DFT (LDA) run on Ba3Cd4Ge2 (barium cadmium germanide) in C2/m finished: theoretical bandgap = 0.00 eV
hybrid DFT (HSE06) run on SrRuTeO6 in P312, -0.75% biaxial strain in the (0001) plane finished: theoretical bandgap = 1.89 eV
evGW0@r2SCAN run on Ag2S3SeSnSr in P2 finished: theoretical bandgap = 1.09 eV
DFT (r2SCAN) run on intermetallic Fe5CoNi2 in I4/mmm finished: theoretical bandgap = 0.00 eV
HSE12 run on Hf3TiRh4Si4 (hafnium titanium rhodium silicide) in Pm finished: theoretical bandgap = 0.00 eV
hybrid DFT (HSE06) run on Mg3Al2P4 (magnesium aluminum phosphide) in C2/c, 1.5 GPa finished: theoretical bandgap = 1.90 eV
DFT (LDA) run on Cu4SSn2Te5 in Cm finished: theoretical bandgap = 0.00 eV
optB88-vdW run on V3MnGa2C2 in P3m1 finished: theoretical bandgap = 0.00 eV
HLE17 run on ZrP2O6H2 in P-3m1, -0.8% biaxial strain in the (0001) plane finished: theoretical bandgap = 4.76 eV
MVS run on intermetallic Ta2MoPd9 in P4/mmm, +3.6% equibiaxial strain in (001), other strain components zero finished: theoretical bandgap = 0.00 eV
vdW-DF-cx run on Fe6NO in R-3 finished: theoretical bandgap = 0.00 eV
TASK run on InS3Si in P-31m, +3% [1-100] uniaxial strain, lateral dimensions fixed finished: theoretical bandgap = 2.33 eV